Formula & Symmetry & Method & Work function φ [eV] \\
\hline
(130)-oriented ThHf$_3$N$_5$ surface & Cmcm & r²SCAN & 1.72 \\
(21$\bar{3}$1)-oriented LiGa$_5$ surface & P6/mmm & r2SCAN+rVV10 & 4.28 \\
(10$\bar{1}$3)-oriented Fe$_2$Co$_3$Ge surface & P$\bar{3}$m1 & r²SCAN & 4.65 \\
(013)-oriented Ba$_2$GaN surface & Pnma & r²SCAN & 2.26 \\
(111)-oriented Zr$_2$BeAs surface & P2$_1$/m & r²SCAN & 3.92 \\
(31$\bar{1}$)-oriented Sc$_5$S$_7$ surface & C2/m & r²SCAN & 3.59 \\
(130)-oriented Zr$_3$CuN surface & Cmcm & r²SCAN & 3.70 \\
(101)-oriented ThWSi$_2$ surface & Pnma & LDA & 3.73 \\